DFT results

Q: What does DFT-HSE06 give for a near-interface O vacancy in SiO₂/Si₃N₄ (at a depth of 0.2 Å in amorphous Si₃N₄ from interface 1, 2-fold coordinated by Si) (remark: one site in one model; a metastable level; the glass itself may hold the carrier; the defect moves or rebonds away from this site; not converged with the cell's size; this method missed its lab check)?
A: The +2/+1 trap level above the valence band edge of amorphous Si₃N₄ is 0.42 eV, the thermodynamic transition level (+2/+1), energy below the conduction band minimum of amorphous Si₃N₄ is 4.02 eV, the +2/+1 trap level above the valence band edge of amorphous SiO₂ is 2.84 eV and the thermodynamic transition level (+2/+1), energy below the conduction band minimum of amorphous SiO₂ is 4.63 eV.

Q: What does r²SCAN+rVV10//rev-vdW-DF2 give for Ru(tmm)(CO)3 adsorbed on Ru(0001) precovered with 10.1 H per nm² (1.59 nm² cell, tmm: trimethylenemethane) (remark: the same calculation in rev-vdW-DF2 missed its lab check on clean surfaces; an adsorbed state may be short-lived; the search may have missed a lower arrangement of the layer)?
A: The adsorption energy E_ads (negative = bound) is -3.25 eV and the ΔΔE_ads vs. clean surface (positive = weaker binding) is 0.75 eV.